[rev-vdW-DF2] Bi2O4Sr (C2/m): theoretical widest band gap in the vicinity of the Fermi level = 2.656 eV, theoretical E_gap (HOMO-LUMO) = 2.656 eV
[HSEsol] Ge3Si (P21/m): theoretical widest band gap in the vicinity of the Fermi level = 0.558 eV, theoretical E_gap (HOMO-LUMO) = 0.558 eV
[HSE06] N6Zn (C2), germanium atom occupying a nitrogen lattice site (Ge(N)) (site 6 of 8), 1/48 substitution: theoretical widest band gap in the vicinity of the Fermi level = 2.070 eV, theoretical E_gap (HOMO-LUMO) = 2.070 eV, total spin magnetic moment of the cell = 1 μB, maximum spin magnetic moment on a single atom = 0.220 μB
[HSE06] S7SeSn3Ti (R3m), arsenic atom occupying a sulfur lattice site (As(S)) (site 3 of 3), 1/14 substitution: theoretical widest band gap in the vicinity of the Fermi level = 0.876 eV, theoretical E_gap (HOMO-LUMO) = 0.000 eV
[GW (G₀W₀@r2SCAN)] AsB6P5 (Cm), neutral vacant phosphorus site (Va(P)) (site 4 of 5), periodic cell with 24 atoms (remark: doubtful: the cell, or its vacuum, may be too small for this result): theoretical widest band gap in the vicinity of the Fermi level = 1.431 eV, theoretical E_gap (HOMO-LUMO) = 1.431 eV
[HSE06] Ga3Al4P3Sb4 (Cm), neutral Sb vacancy (site 1 of 4), 42-atom cell: theoretical widest band gap in the vicinity of the Fermi level = 0.616 eV, theoretical E_gap (HOMO-LUMO) = 0.000 eV
[LAK] AlN6Sc2Y3 (Cm): theoretical widest band gap in the vicinity of the Fermi level = 0.934 eV, theoretical E_gap (HOMO-LUMO) = 0.934 eV
[vdW-DF-cx] GeSi (P63mc): theoretical widest band gap in the vicinity of the Fermi level = 0.292 eV, theoretical E_gap (HOMO-LUMO) = 0.292 eV [experiment: Si0.5Ge0.5 (alloy, amorphous): optical gap = 1.43 eV (film, hydrogenated a-Si,Ge:H, about 50 at.% Ge, magnetron sputtered, Tauc plot)]